First-principles data

At the HSE06 on r²SCAN+rVV10 geometries level, polar orthorhombic (Pca21) Hf₀.₅Zr₀.₅O₂ with Sr on 6.25% of the cation sites and compensating vacancies on 3.12% of the O sites ((111) film at 0% biaxial strain, one quasi-random Hf15Zr15Sr2O62 cell, uniform polarization reversal through the tetragonal structure) (remark: not checked against measurements; the tetragonal structure is distorted; the reversed state isn't stable) shows a barrier to reach the tetragonal phase of 34.3 meV per formula unit.